DFT results

Task: estimate the LDA result for intermetallic BaCdSn₂ (Amm2) (remark: doubtful: it includes the strain energy of another functional's geometry).
Answer: E_f -0.28 eV atom⁻¹

Task: estimate the r2SCAN result for titanium dioxide (TiO₂) (Pnma) (remark: doubtful: it includes the strain energy of another functional's geometry).
Answer: E_f -3.23 eV atom⁻¹
When TiO2 (phase not stated) is measured, the formation enthalpy is -939.7 kJ/mol (298.15 K).

Task: estimate the PBEsol result for yttrium scandium indium nitride (Y₃Sc₂InN₆) (P3m1) (remark: doubtful: it includes the strain energy of another functional's geometry).
Answer: E_f -1.55 eV atom⁻¹

Task: estimate the PBE result for LiTaO3 (Cmcm) (remark: doubtful: it includes the strain energy of another functional's geometry).
Answer: E_f -2.53 eV atom⁻¹
When LiTaO3 (hexagonal, R3c) is measured, the formation enthalpy is -1419.2 kJ/mol (298 K).

Q: What does SevenNet-l3i5 (machine-learned potential) give for intermetallic Ag₃Bi (Pm3̄m)?
A: The E_f is 0.07 eV atom⁻¹.

Q: What does PBEsol+D3(BJ) give for Cd₃ZnSe₃Te (P3m1)?
A: The E_f is -0.44 eV atom⁻¹.

Q: What does PBEsol give for hafnium tin oxide (HfSnO₄) (P2/c)?
A: The E_f is -2.70 eV atom⁻¹.

Q: What does PET-OMat-S (machine-learned potential) give for Y2ScAlN4 (Pmm2)?
A: The E_f is -1.49 eV atom⁻¹.